{"compound": "TbFe2Zn20", "space_group": "Fd-3m", "method": "r²SCAN", "number of 5d electrons per terbium atom in filled states": 3.6, "occupied Tb 5d band center relative to the Fermi level [eV]": -1.84, "number of 3d electrons per iron atom in filled states": 7.2, "occupied Fe 3d band center relative to the Fermi level [eV]": -1.83, "number of 3d electrons per zinc atom in filled states": 10, "occupied Zn 3d band center relative to the Fermi level [eV]": -7.50}
{"compound": "Y₈SiP₃Se₄", "space_group": "R-3m", "method": "r²SCAN", "number of 4d electrons per yttrium atom in filled states": 2.0, "number of 3p electrons per silicon atom in filled states": 3.3, "occupied Si 3p band center relative to the Fermi level [eV]": -1.97, "number of 3p electrons per phosphorus atom in filled states": 4.0, "occupied P 3p band center relative to the Fermi level [eV]": -3.31, "number of 4p electrons per selenium atom in filled states": 4.7}
{"compound": "InGaTiF6", "space_group": "C2", "method": "r2SCAN+U", "[101]-direction electron mass [m_e]": 9.5, "[10−1]-direction electron mass [m_e]": 15, "me* along b [m_e]": 29}
{"compound": "AlCr₃", "space_group": "Pm-3n", "method": "r²SCAN", "Al quadrupolar coupling magnitude [MHz]": 2.75, "max. NQR freq. (Al) [MHz]": 0.824}